Relaxed structures from a DFT study of Cl on O's site in Cu2O (Pn-3m)

They can include metastable forms and reference structures, such as a clean host or a free molecule. Learned potentials proposed many of the starting structures, and made any amorphous part.

A periodic cell (1 Cl, 80 Cu and 39 O atoms, charge -1), relaxed in HSE06:
120
Lattice="-8.494 4.247 8.494 8.494 -8.494 4.247 8.494 4.247 8.494" pbc="T T T"
Cu 2.145 -0.02 2.154
O 3.245 -1.019 3.25
Cu 6.359 -6.396 4.254
Cu 2.181 -2.084 4.313
Cu -0.001 -0.001 4.301
Cu 4.309 0.077 4.279
Cu 4.356 -4.153 4.465
O -3.227 1.12 5.315
O 1.072 1.093 5.322
O 5.367 1.189 5.289
O 5.451 -3.053 5.426
Cu 8.511 -6.447 6.36
Cu 6.456 -4.215 6.435
Cu 8.454 -2.059 6.383
Cu 4.312 -2.027 6.435
Cu -2.151 0.031 6.354
Cu 2.142 0.052 6.387
Cu 6.393 0.149 6.412
Cu -4.341 2.144 6.375
Cu -0.045 2.112 6.364
Cu 4.29 2.218 6.371
O 7.487 -5.356 7.439
O -1.088 -1.058 7.409
O -1.179 3.113 7.406
O 3.183 3.243 7.423
O 3.202 -0.99 7.462
O 7.423 -0.963 7.466
O -5.448 3.162 7.452
Cu 10.511 -1.965 8.339
Cu -0.055 4.132 8.435
Cu 6.369 -6.364 8.495
Cu 10.611 -6.386 8.453
Cu 4.237 -4.247 8.514
Cu 8.52 -4.234 8.475
Cu 2.152 -2.097 8.486
Cu 6.375 -2.066 8.504
Cu -0.02 -0.021 8.482
Cu 4.276 0.038 8.544
Cu -2.23 2.059 8.493
Cu 2.139 2.128 8.46
Cu -4.314 4.192 8.464
Cu 8.535 -0.004 8.594
Cu 6.793 1.989 8.829
Cu 8.504 3.77 8.786
O 1.073 -3.187 9.477
O 5.302 -3.148 9.538
O 9.569 -3.121 9.491
O 1.085 1.036 9.51
O -3.301 1.005 9.552
O 5.345 1.043 9.638
O 9.628 0.966 9.74
Cu 6.315 -4.258 10.596
Cu 2.033 -4.246 10.618
Cu 10.627 -4.191 10.571
Cu 0.026 -2.122 10.575
Cu 4.222 -2.126 10.629
Cu 8.517 -2.121 10.609
Cu 12.445 -1.869 10.583
Cu -2.196 -0.056 10.588
Cu 2.101 -0.039 10.611
Cu 0.041 2.098 10.59
Cu -2.096 4.207 10.581
Cu 2.122 4.161 10.629
Cu 6.411 4.187 10.603
Cu 6.375 -0.041 10.698
Cu -4.253 2.12 10.658
Cu 4.261 2.096 10.675
Cu 8.558 2.038 10.798
Cu 10.669 0.003 10.898
O -1.102 -1.11 11.639
O -0.977 3.203 11.649
Cu 15.038 -4.642 11.713
O 3.135 -1.103 11.706
O 7.48 -1.09 11.725
O 3.186 3.159 11.724
O 7.439 3.155 11.756
O 11.733 -1.002 12.03
Cu 2.063 -2.206 12.729
Cu 6.379 -2.181 12.714
Cu -0.065 -0.022 12.7
Cu 2.06 2.115 12.747
Cu 12.726 -4.22 12.768
Cu 4.167 0.005 12.754
Cu 8.532 -0.008 12.794
Cu 6.309 2.141 12.796
Cu -2.033 2.196 12.76
Cu 4.22 4.276 12.76
Cu -0.126 4.424 12.751
Cu 10.633 -2.186 12.872
O 9.548 -3.365 13.749
O 5.313 -3.28 13.731
O 1.032 -3.302 13.789
O 13.808 -3.194 13.844
O 0.949 1.071 13.781
O 5.164 1.129 13.815
O 9.601 1.081 13.838
O 0.661 5.683 13.849
Cu 8.505 -2.21 14.713
Cu 6.311 0.025 14.74
Cu 4.04 2.295 14.749
Cu 1.796 4.551 14.732
Cu 4.263 -2.196 14.78
Cu 2.034 -0.051 14.771
Cu 12.745 -2.154 14.931
Cu 10.633 0.001 14.928
Cu 8.487 2.117 14.877
Cu -0.18 6.46 15.408
O 7.465 -1.063 15.66
O 2.904 3.462 15.664
O 3.13 -1.16 15.778
O 11.67 -1.106 15.989
Cu 3.867 0.24 16.71
Cu 6.38 -2.111 16.775
Cu 8.583 0.004 16.753
Cu 5.952 2.413 16.756
Cu 4.056 4.348 16.852
Cu 10.433 -1.991 17.043
Cu 2.07 6.319 17.077
O 4.323 1.851 17.407
Cl 6.49 0.228 18.175

The perfect supercell (80 Cu and 40 O atoms), relaxed in HSE06:
120
Lattice="-8.494 4.247 8.494 8.494 -8.494 4.247 8.494 4.247 8.494" pbc="T T T"
Cu 0 0 0
Cu 2.124 0 2.124
O 3.185 -1.062 3.185
Cu 6.371 -6.371 4.247
Cu 4.247 -4.247 4.247
Cu 2.124 -2.124 4.247
Cu 0 0 4.247
Cu 4.247 0 4.247
Cu -2.124 2.124 4.247
Cu 2.124 2.124 4.247
O 5.309 -3.185 5.309
O -3.185 1.062 5.309
O 1.062 1.062 5.309
O 5.309 1.062 5.309
Cu 8.494 -6.371 6.371
Cu 6.371 -4.247 6.371
Cu 0 -2.124 6.371
Cu 4.247 -2.124 6.371
Cu 8.494 -2.124 6.371
Cu -2.124 0 6.371
Cu 2.124 0 6.371
Cu 6.371 0 6.371
Cu -4.247 2.124 6.371
Cu 0 2.124 6.371
Cu 4.247 2.124 6.371
O 7.432 -5.309 7.432
O -1.062 -1.062 7.432
O 3.185 -1.062 7.432
O 7.432 -1.062 7.432
O -5.309 3.185 7.432
O -1.062 3.185 7.432
O 3.185 3.185 7.432
O 7.432 3.185 7.432
Cu 4.247 -4.247 8.494
Cu 8.494 -4.247 8.494
Cu 2.124 -2.124 8.494
Cu 6.371 -2.124 8.494
Cu 10.618 -2.124 8.494
Cu 0 0 8.494
Cu 4.247 0 8.494
Cu 8.494 0 8.494
Cu -2.124 2.124 8.494
Cu 2.124 2.124 8.494
Cu 6.371 2.124 8.494
Cu -4.247 4.247 8.494
Cu 0 4.247 8.494
Cu 4.247 4.247 8.494
O 1.062 -3.185 9.556
O 5.309 -3.185 9.556
O 9.556 -3.185 9.556
O -3.185 1.062 9.556
O 1.062 1.062 9.556
O 5.309 1.062 9.556
O 9.556 1.062 9.556
Cu 2.124 -4.247 10.618
Cu 6.371 -4.247 10.618
Cu 10.618 -4.247 10.618
Cu 0 -2.124 10.618
Cu 4.247 -2.124 10.618
Cu 8.494 -2.124 10.618
Cu 12.741 -2.124 10.618
Cu -2.124 0 10.618
Cu 2.124 0 10.618
Cu 6.371 0 10.618
Cu 10.618 0 10.618
Cu -4.247 2.124 10.618
Cu 0 2.124 10.618
Cu 4.247 2.124 10.618
Cu 8.494 2.124 10.618
Cu -2.124 4.247 10.618
Cu 2.124 4.247 10.618
Cu 6.371 4.247 10.618
O -1.062 -1.062 11.679
O 3.185 -1.062 11.679
O 7.432 -1.062 11.679
O 11.679 -1.062 11.679
O -1.062 3.185 11.679
O 3.185 3.185 11.679
O 7.432 3.185 11.679
Cu 2.124 -2.124 12.741
Cu 6.371 -2.124 12.741
Cu 10.618 -2.124 12.741
Cu 0 0 12.741
Cu 4.247 0 12.741
Cu 8.494 0 12.741
Cu -2.124 2.124 12.741
Cu 2.124 2.124 12.741
Cu 6.371 2.124 12.741
Cu 0 4.247 12.741
Cu 4.247 4.247 12.741
Cu -2.124 6.371 12.741
Cu 2.124 6.371 12.741
O 1.062 -3.185 13.803
O 5.309 -3.185 13.803
O 9.556 -3.185 13.803
O 13.803 -3.185 13.803
O 1.062 1.062 13.803
O 5.309 1.062 13.803
O 9.556 1.062 13.803
O 1.062 5.309 13.803
Cu 4.247 -2.124 14.865
Cu 8.494 -2.124 14.865
Cu 12.741 -2.124 14.865
Cu 2.124 0 14.865
Cu 6.371 0 14.865
Cu 10.618 0 14.865
Cu 4.247 2.124 14.865
Cu 2.124 4.247 14.865
Cu 0 6.371 14.865
O 3.185 -1.062 15.926
O 7.432 -1.062 15.926
O 11.679 -1.062 15.926
O 3.185 3.185 15.926
Cu 4.247 0 16.988
Cu 8.494 0 16.988
Cu 6.371 2.124 16.988
Cu 4.247 4.247 16.988
Cu 2.124 6.371 16.988
O 5.309 1.062 18.05
Cu 6.371 0 19.112

A periodic cell (1 Cl, 80 Cu and 39 O atoms, net moment 1 μB), relaxed in HSE06:
120
Lattice="-8.494 4.247 8.494 8.494 -8.494 4.247 8.494 4.247 8.494" pbc="T T T"
Cu 2.128 0.079 2.052
O 3.176 -1.003 3.145
Cu 0.199 -0.022 3.674
Cu 2.052 -2.056 4.153
Cu 6.362 -6.403 4.296
Cu 4.26 -4.239 4.275
Cu 4.226 0.02 4.26
Cu 2.009 2.036 4.281
O 0.892 0.923 5.229
O 5.303 -3.182 5.358
O 5.276 1.06 5.357
O -3.351 1.216 5.457
Cu 8.52 -6.383 6.313
Cu 2.054 0.006 6.313
Cu -0.082 2.044 6.314
Cu 6.351 -4.298 6.388
Cu 4.245 -2.071 6.374
Cu 6.365 -0.006 6.384
Cu 4.246 2.148 6.422
Cu -2.285 0.102 6.511
Cu -4.386 2.286 6.494
O 7.384 -5.426 7.419
O -1.148 -1.096 7.371
O 7.448 -1.078 7.41
O 3.211 -0.941 7.393
O -1.047 3.175 7.414
O 7.48 3.225 7.432
O 3.229 3.235 7.5
O -5.441 3.341 7.547
Cu 4.226 -4.241 8.448
Cu 2.136 -2.029 8.417
Cu -0.082 -0.015 8.411
Cu 8.462 -4.355 8.463
Cu 6.39 -2.151 8.461
Cu 10.579 -2.147 8.512
Cu 8.503 -0.03 8.491
Cu 4.293 0.09 8.485
Cu -2.121 2.142 8.496
Cu 2.104 2.157 8.477
Cu 0.026 4.225 8.472
Cu 6.25 -6.316 8.577
Cu 6.464 2.188 8.571
Cu 4.312 4.256 8.587
O 9.553 -3.302 9.509
O 5.326 -3.216 9.515
O 1.074 -3.091 9.478
O 0.962 1.093 9.451
O 9.531 1.018 9.585
O -3.17 1.091 9.588
O 5.378 1.104 9.595
Cu 8.693 2.546 10.387
Cu 6.923 4.244 10.353
Cu 4.287 -2.085 10.507
Cu 2.097 0.089 10.481
Cu 6.378 -4.26 10.605
Cu 10.637 -4.282 10.628
Cu 2.084 -4.134 10.607
Cu 8.528 -2.202 10.561
Cu -0.019 -2.085 10.57
Cu 12.75 -2.133 10.635
Cu -2.137 -0.006 10.639
Cu 6.434 -0.023 10.588
Cu 10.628 -0.019 10.62
Cu -0.048 2.128 10.586
Cu 4.244 2.123 10.649
Cu -4.239 2.159 10.626
Cu 2.144 4.233 10.632
Cu -2.123 4.26 10.635
O 3.244 -0.935 11.478
O 7.491 -1.114 11.627
O -1.096 -1.097 11.69
O 11.705 -1.052 11.694
O -1.084 3.17 11.692
O 3.194 3.197 11.728
Cl 6.559 3.301 12.448
Cu 2.201 -1.979 12.562
Cu 0.076 -4.171 12.709
Cu 6.408 -2.115 12.74
Cu 10.653 -2.138 12.74
Cu 8.581 -0.066 12.667
Cu -0.02 -0.018 12.725
Cu -0.011 4.238 12.737
Cu 4.225 -4.148 12.794
Cu 4.131 -0.052 12.812
Cu 6.462 1.155 12.849
Cu -2.139 2.113 12.766
Cu 2.114 2.123 12.752
Cu -2.1 6.326 12.806
Cu 4.071 4.376 12.873
O 1.192 -3.017 13.659
O 9.536 1.086 13.725
O 9.59 -3.215 13.78
O 5.334 -3.122 13.842
O 1.063 1.022 13.788
O 1.047 5.333 13.77
O 13.895 -3.242 13.923
O 5.05 0.804 14.132
Cu 10.608 0.035 14.801
Cu 0.005 2.094 14.842
Cu 8.427 2.078 14.821
Cu 0.006 6.392 14.848
Cu 8.541 -2.18 14.876
Cu 12.78 -2.155 14.903
Cu 4.214 -2.132 14.931
Cu 2.08 -0.047 14.903
Cu 2.08 4.294 14.882
Cu 4.109 2.085 15.029
Cu 6.273 -0.162 15.081
O 11.656 -1.04 15.864
O 7.509 -1.154 15.997
O 3.096 -1.128 16.007
O 3.102 3.264 16.009
Cu 10.608 -2.097 16.953
Cu 8.534 0.012 16.977
Cu 6.326 2.106 16.981
Cu 4.22 4.296 17.041
Cu 2.082 6.364 17.023
Cu 4.181 -0.056 17.052
O 5.285 1.033 18.057
Cu 6.376 0.005 19.119

A periodic cell (1 Cl, 80 Cu and 39 O atoms, charge +1), relaxed in HSE06:
120
Lattice="-8.494 4.247 8.494 8.494 -8.494 4.247 8.494 4.247 8.494" pbc="T T T"
Cu 2.227 0.034 2.249
O 3.25 -1.087 3.264
Cu 6.377 -6.364 4.236
Cu 4.226 -4.215 4.254
Cu 2.132 -2.13 4.275
Cu -0.002 0.003 4.263
Cu 4.296 0.013 4.303
Cu -2.15 2.124 4.269
Cu 2.126 2.129 4.274
Cu 8.662 -8.355 4.451
O 5.316 -3.184 5.307
O -3.2 1.052 5.316
O 1.057 1.071 5.32
O 5.352 1.108 5.345
Cu 6.358 -4.237 6.378
Cu 4.226 -2.152 6.361
Cu 0.001 -2.113 6.361
Cu 8.49 -2.132 6.366
Cu -2.11 0.017 6.362
Cu 2.092 -0.02 6.365
Cu 6.377 -0.003 6.379
Cu -4.251 2.123 6.373
Cu -0.005 2.129 6.377
Cu 4.246 2.137 6.38
Cu 8.53 -6.297 6.474
O 3.107 -1.139 7.401
O 7.42 -1.078 7.428
O -1.025 -1.023 7.412
O -5.314 3.187 7.431
O -1.068 3.187 7.431
O 3.179 3.187 7.431
Cl 7.434 3.187 7.431
O 7.382 -5.287 7.469
Cu 4.265 -4.243 8.471
Cu 8.47 -4.238 8.509
Cu 2.063 -2.178 8.504
Cu 6.361 -2.141 8.493
Cu 10.599 -2.116 8.486
Cu 4.133 -0.123 8.519
Cu 0.015 0.024 8.494
Cu 8.471 -0.007 8.476
Cu -2.131 2.133 8.489
Cu 2.116 2.127 8.493
Cu 4.246 4.236 8.482
Cu 6.194 1.932 8.63
O 9.56 -3.192 9.544
O -3.192 1.077 9.548
O 9.503 1.099 9.509
O 1.009 -3.22 9.6
O 5.302 -3.198 9.561
O 1.066 1.071 9.565
O 5.143 0.872 9.678
Cu 2.116 -4.256 10.627
Cu 6.363 -4.253 10.62
Cu 10.61 -4.248 10.616
Cu -0.024 -2.114 10.633
Cu 4.236 -2.148 10.619
Cu 8.509 -2.144 10.614
Cu 12.627 -1.998 10.59
Cu -2.133 0.021 10.615
Cu 2.105 -0.004 10.623
Cu 10.558 0.057 10.605
Cu -4.229 2.123 10.638
Cu -0.024 2.118 10.6
Cu 8.478 2.135 10.619
Cu -2.15 4.25 10.593
Cu 2.126 4.245 10.589
Cu 6.383 4.233 10.623
Cu 6.324 -0.1 10.683
Cu 4.17 2.058 10.674
O -1.112 3.166 11.639
O 3.192 -1.056 11.658
O 7.469 -1.096 11.696
O -1.074 -1.043 11.681
O 11.602 -0.982 11.707
O 3.171 3.205 11.679
O 7.434 3.185 11.693
Cu 0.036 4.177 12.635
Cu 4.243 -4.243 12.736
Cu 8.489 -4.25 12.733
Cu 6.384 -2.136 12.746
Cu 10.587 -2.101 12.744
Cu -0.004 0.011 12.743
Cu 4.241 -0.002 12.743
Cu 8.495 -0.007 12.747
Cu -2.136 2.117 12.731
Cu 2.123 2.121 12.735
Cu 6.366 2.122 12.747
Cu 4.256 4.241 12.733
Cu 2.192 -2.06 12.806
O 1.22 5.177 13.607
O 5.294 -3.172 13.793
O 9.551 -3.191 13.789
O 13.845 -3.228 13.764
O 1.065 1.063 13.801
O 5.3 1.064 13.801
O 9.537 1.063 13.801
O 1.22 -3.051 13.996
Cu 0.171 6.234 14.661
Cu 8.493 -2.123 14.846
Cu 12.79 -2.133 14.806
Cu 10.625 0.009 14.834
Cu 2.193 4.186 14.798
Cu 4.256 -2.114 14.87
Cu 2.123 0.005 14.868
Cu 6.366 0.005 14.855
Cu 4.241 2.128 14.86
O 11.744 -1.033 15.846
O 3.171 -1.079 15.924
O 7.434 -1.057 15.91
O 3.192 3.182 15.945
Cu 10.72 -2.154 16.86
Cu 4.17 0.069 16.929
Cu 6.325 2.227 16.92
Cu 6.383 -2.105 16.979
Cu 8.477 -0.008 16.984
Cu 4.236 4.274 16.985
Cu 2.116 6.381 16.976
O 5.144 1.255 17.925
Cu 6.199 0.195 18.969

A periodic cell (1 Cl, 80 Cu and 39 O atoms, charge +1), relaxed in HSE06:
120
Lattice="-8.494 4.247 8.494 8.494 -8.494 4.247 8.494 4.247 8.494" pbc="T T T"
Cu 2.112 -0.007 2.132
O 3.175 -1.059 3.183
Cu 6.32 -6.267 4.178
Cu 4.232 -4.219 4.243
Cu 2.112 -2.111 4.235
Cu 4.238 0.004 4.241
Cu 0.163 0.142 4.45
O 5.298 -3.169 5.301
O -3.147 1.02 5.27
O 5.29 1.075 5.299
O 1.215 1.197 5.501
Cu 6.34 0.003 6.345
Cu -4.203 2.115 6.312
Cu 8.466 -6.359 6.386
Cu 6.356 -4.226 6.368
Cu 4.261 -2.123 6.39
Cu 8.466 -2.128 6.352
Cu -2.116 -0.013 6.376
Cu 4.252 2.133 6.376
Cu 2.222 0.035 6.495
Cu 0.032 2.198 6.474
O 7.415 -5.289 7.434
O -1.064 -1.061 7.445
O 7.378 -1.08 7.392
O -5.248 3.215 7.352
O 3.166 3.17 7.429
O 7.43 3.19 7.416
O 3.245 -1.086 7.509
O -1.116 3.209 7.469
Cu 8.526 -0.069 8.388
Cu 6.373 -6.363 8.483
Cu 4.222 -4.214 8.5
Cu 8.486 -4.235 8.496
Cu 2.127 -2.128 8.521
Cu 6.354 -2.129 8.484
Cu 10.612 -2.125 8.487
Cu -0.006 0.005 8.509
Cu 4.291 0.014 8.549
Cu -2.154 2.125 8.516
Cu 2.122 2.13 8.52
Cu 6.379 2.142 8.485
Cu 8.474 4.24 8.49
Cu 10.682 -6.305 8.558
O 9.71 0.931 9.36
O 1.039 -3.182 9.554
O 5.311 -3.183 9.554
O 9.554 -3.182 9.554
O -3.204 1.054 9.562
O 1.053 1.072 9.566
O 5.347 1.109 9.592
Cu 8.661 1.992 10.411
Cu 6.19 4.443 10.479
Cu 2.127 -4.237 10.587
Cu 6.354 -4.236 10.624
Cu 10.612 -4.24 10.621
Cu 4.221 -2.151 10.608
Cu -0.003 -2.112 10.608
Cu 8.486 -2.13 10.613
Cu 12.732 -2.118 10.613
Cu 10.682 -0.06 10.551
Cu -2.115 0.017 10.609
Cu 2.088 -0.018 10.612
Cu 6.373 -0.002 10.625
Cu -4.256 2.124 10.619
Cu -0.009 2.131 10.623
Cu 4.241 2.138 10.626
Cu -2.135 4.242 10.62
Cu 2.112 4.248 10.616
O 3.103 -1.137 11.648
O 7.416 -1.076 11.675
O 11.682 -1.064 11.697
O -1.029 -1.023 11.659
O -1.072 3.188 11.678
O 3.175 3.188 11.677
Cl 7.43 3.188 11.678
Cu 4.261 -4.242 12.718
Cu 12.66 -4.178 12.681
Cu 6.357 -2.14 12.74
Cu 10.595 -2.115 12.733
Cu 0.01 0.025 12.741
Cu 8.466 -0.006 12.723
Cu -2.135 2.134 12.735
Cu 2.112 2.128 12.739
Cu -0.009 4.245 12.732
Cu 4.241 4.238 12.728
Cu -2.115 6.358 12.746
Cu 8.465 -4.237 12.756
Cu 2.059 -2.176 12.75
Cu 4.129 -0.121 12.765
Cu 6.194 1.929 12.877
O 13.634 -2.992 13.677
O 1.005 -3.218 13.846
O 5.298 -3.196 13.808
O 9.555 -3.19 13.791
O 1.062 1.072 13.811
O 9.499 1.1 13.756
O 1.053 5.304 13.789
O 5.139 0.873 13.925
Cu 12.623 -1.997 14.836
Cu 2.122 4.246 14.835
Cu -0.006 6.371 14.846
Cu 4.232 -2.146 14.865
Cu 8.504 -2.142 14.862
Cu 6.32 -0.099 14.93
Cu 2.101 -0.003 14.869
Cu 10.554 0.058 14.852
Cu 4.166 2.06 14.921
Cu 8.474 2.136 14.866
O 3.188 -1.054 15.905
O 7.464 -1.095 15.944
O 3.166 3.206 15.926
O 11.598 -0.981 15.954
Cu 2.222 6.341 16.86
Cu 10.582 -2.1 16.99
Cu 4.237 -0.001 16.989
Cu 8.491 -0.006 16.995
Cu 6.362 2.123 16.994
Cu 4.252 4.242 16.979
O 5.296 1.064 18.048
Cu 6.362 0.005 19.102

The perfect supercell (80 Cu and 40 O atoms), relaxed in DD-r2SCAN:
120
Lattice="-8.494 4.247 8.494 8.494 -8.494 4.247 8.494 4.247 8.494" pbc="T T T"
Cu 0 0 0
Cu 2.124 0 2.124
O 3.185 -1.062 3.185
Cu 6.371 -6.371 4.247
Cu 4.247 -4.247 4.247
Cu 2.124 -2.124 4.247
Cu 0 0 4.247
Cu 4.247 0 4.247
Cu -2.124 2.124 4.247
Cu 2.124 2.124 4.247
O 5.309 -3.185 5.309
O -3.185 1.062 5.309
O 1.062 1.062 5.309
O 5.309 1.062 5.309
Cu 8.494 -6.371 6.371
Cu 6.371 -4.247 6.371
Cu 0 -2.124 6.371
Cu 4.247 -2.124 6.371
Cu 8.494 -2.124 6.371
Cu -2.124 0 6.371
Cu 2.124 0 6.371
Cu 6.371 0 6.371
Cu -4.247 2.124 6.371
Cu 0 2.124 6.371
Cu 4.247 2.124 6.371
O 7.432 -5.309 7.432
O -1.062 -1.062 7.432
O 3.185 -1.062 7.432
O 7.432 -1.062 7.432
O -5.309 3.185 7.432
O -1.062 3.185 7.432
O 3.185 3.185 7.432
O 7.432 3.185 7.432
Cu 4.247 -4.247 8.494
Cu 8.494 -4.247 8.494
Cu 2.124 -2.124 8.494
Cu 6.371 -2.124 8.494
Cu 10.618 -2.124 8.494
Cu 0 0 8.494
Cu 4.247 0 8.494
Cu 8.494 0 8.494
Cu -2.124 2.124 8.494
Cu 2.124 2.124 8.494
Cu 6.371 2.124 8.494
Cu -4.247 4.247 8.494
Cu 0 4.247 8.494
Cu 4.247 4.247 8.494
O 1.062 -3.185 9.556
O 5.309 -3.185 9.556
O 9.556 -3.185 9.556
O -3.185 1.062 9.556
O 1.062 1.062 9.556
O 5.309 1.062 9.556
O 9.556 1.062 9.556
Cu 2.124 -4.247 10.618
Cu 6.371 -4.247 10.618
Cu 10.618 -4.247 10.618
Cu 0 -2.124 10.618
Cu 4.247 -2.124 10.618
Cu 8.494 -2.124 10.618
Cu 12.741 -2.124 10.618
Cu -2.124 0 10.618
Cu 2.124 0 10.618
Cu 6.371 0 10.618
Cu 10.618 0 10.618
Cu -4.247 2.124 10.618
Cu 0 2.124 10.618
Cu 4.247 2.124 10.618
Cu 8.494 2.124 10.618
Cu -2.124 4.247 10.618
Cu 2.124 4.247 10.618
Cu 6.371 4.247 10.618
O -1.062 -1.062 11.679
O 3.185 -1.062 11.679
O 7.432 -1.062 11.679
O 11.679 -1.062 11.679
O -1.062 3.185 11.679
O 3.185 3.185 11.679
O 7.432 3.185 11.679
Cu 2.124 -2.124 12.741
Cu 6.371 -2.124 12.741
Cu 10.618 -2.124 12.741
Cu 0 0 12.741
Cu 4.247 0 12.741
Cu 8.494 0 12.741
Cu -2.124 2.124 12.741
Cu 2.124 2.124 12.741
Cu 6.371 2.124 12.741
Cu 0 4.247 12.741
Cu 4.247 4.247 12.741
Cu -2.124 6.371 12.741
Cu 2.124 6.371 12.741
O 1.062 -3.185 13.803
O 5.309 -3.185 13.803
O 9.556 -3.185 13.803
O 13.803 -3.185 13.803
O 1.062 1.062 13.803
O 5.309 1.062 13.803
O 9.556 1.062 13.803
O 1.062 5.309 13.803
Cu 4.247 -2.124 14.865
Cu 8.494 -2.124 14.865
Cu 12.741 -2.124 14.865
Cu 2.124 0 14.865
Cu 6.371 0 14.865
Cu 10.618 0 14.865
Cu 4.247 2.124 14.865
Cu 2.124 4.247 14.865
Cu 0 6.371 14.865
O 3.185 -1.062 15.926
O 7.432 -1.062 15.926
O 11.679 -1.062 15.926
O 3.185 3.185 15.926
Cu 4.247 0 16.988
Cu 8.494 0 16.988
Cu 6.371 2.124 16.988
Cu 4.247 4.247 16.988
Cu 2.124 6.371 16.988
O 5.309 1.062 18.05
Cu 6.371 0 19.112

The perfect supercell (80 Cu and 40 O atoms), relaxed in HISS:
120
Lattice="-8.494 4.247 8.494 8.494 -8.494 4.247 8.494 4.247 8.494" pbc="T T T"
Cu 0 0 0
Cu 2.124 0 2.124
O 3.185 -1.062 3.185
Cu 6.371 -6.371 4.247
Cu 4.247 -4.247 4.247
Cu 2.124 -2.124 4.247
Cu 0 0 4.247
Cu 4.247 0 4.247
Cu -2.124 2.124 4.247
Cu 2.124 2.124 4.247
O 5.309 -3.185 5.309
O -3.185 1.062 5.309
O 1.062 1.062 5.309
O 5.309 1.062 5.309
Cu 8.494 -6.371 6.371
Cu 6.371 -4.247 6.371
Cu 0 -2.124 6.371
Cu 4.247 -2.124 6.371
Cu 8.494 -2.124 6.371
Cu -2.124 0 6.371
Cu 2.124 0 6.371
Cu 6.371 0 6.371
Cu -4.247 2.124 6.371
Cu 0 2.124 6.371
Cu 4.247 2.124 6.371
O 7.432 -5.309 7.432
O -1.062 -1.062 7.432
O 3.185 -1.062 7.432
O 7.432 -1.062 7.432
O -5.309 3.185 7.432
O -1.062 3.185 7.432
O 3.185 3.185 7.432
O 7.432 3.185 7.432
Cu 4.247 -4.247 8.494
Cu 8.494 -4.247 8.494
Cu 2.124 -2.124 8.494
Cu 6.371 -2.124 8.494
Cu 10.618 -2.124 8.494
Cu 0 0 8.494
Cu 4.247 0 8.494
Cu 8.494 0 8.494
Cu -2.124 2.124 8.494
Cu 2.124 2.124 8.494
Cu 6.371 2.124 8.494
Cu -4.247 4.247 8.494
Cu 0 4.247 8.494
Cu 4.247 4.247 8.494
O 1.062 -3.185 9.556
O 5.309 -3.185 9.556
O 9.556 -3.185 9.556
O -3.185 1.062 9.556
O 1.062 1.062 9.556
O 5.309 1.062 9.556
O 9.556 1.062 9.556
Cu 2.124 -4.247 10.618
Cu 6.371 -4.247 10.618
Cu 10.618 -4.247 10.618
Cu 0 -2.124 10.618
Cu 4.247 -2.124 10.618
Cu 8.494 -2.124 10.618
Cu 12.741 -2.124 10.618
Cu -2.124 0 10.618
Cu 2.124 0 10.618
Cu 6.371 0 10.618
Cu 10.618 0 10.618
Cu -4.247 2.124 10.618
Cu 0 2.124 10.618
Cu 4.247 2.124 10.618
Cu 8.494 2.124 10.618
Cu -2.124 4.247 10.618
Cu 2.124 4.247 10.618
Cu 6.371 4.247 10.618
O -1.062 -1.062 11.679
O 3.185 -1.062 11.679
O 7.432 -1.062 11.679
O 11.679 -1.062 11.679
O -1.062 3.185 11.679
O 3.185 3.185 11.679
O 7.432 3.185 11.679
Cu 2.124 -2.124 12.741
Cu 6.371 -2.124 12.741
Cu 10.618 -2.124 12.741
Cu 0 0 12.741
Cu 4.247 0 12.741
Cu 8.494 0 12.741
Cu -2.124 2.124 12.741
Cu 2.124 2.124 12.741
Cu 6.371 2.124 12.741
Cu 0 4.247 12.741
Cu 4.247 4.247 12.741
Cu -2.124 6.371 12.741
Cu 2.124 6.371 12.741
O 1.062 -3.185 13.803
O 5.309 -3.185 13.803
O 9.556 -3.185 13.803
O 13.803 -3.185 13.803
O 1.062 1.062 13.803
O 5.309 1.062 13.803
O 9.556 1.062 13.803
O 1.062 5.309 13.803
Cu 4.247 -2.124 14.865
Cu 8.494 -2.124 14.865
Cu 12.741 -2.124 14.865
Cu 2.124 0 14.865
Cu 6.371 0 14.865
Cu 10.618 0 14.865
Cu 4.247 2.124 14.865
Cu 2.124 4.247 14.865
Cu 0 6.371 14.865
O 3.185 -1.062 15.926
O 7.432 -1.062 15.926
O 11.679 -1.062 15.926
O 3.185 3.185 15.926
Cu 4.247 0 16.988
Cu 8.494 0 16.988
Cu 6.371 2.124 16.988
Cu 4.247 4.247 16.988
Cu 2.124 6.371 16.988
O 5.309 1.062 18.05
Cu 6.371 0 19.112
